First-principles data

WS3 (P4/ncc); DFT-LDA (remark: doubtful: it includes the strain energy of another functional's geometry); relative total energy (P6/mmm phase taken as zero): -276.7 meV/atom